{"compound": "aqueous [NiF4(H2O)2]⁻", "system": "octahedral, doublet", "method": "ωB97M-V/SMD//B3LYP-D4 with no outer waters", "Ni partial atomic charge (IAO) [e]": 1.70, "⟨q_IAO⟩ of the F ligands [e]": -0.72, "IAO charge per coordinated H2O (avg.) [e]": 0.09, "net atomic charge of the most positive H from IAO population analysis [e]": 0.427, "Nα − Nβ on Ni": 0.94}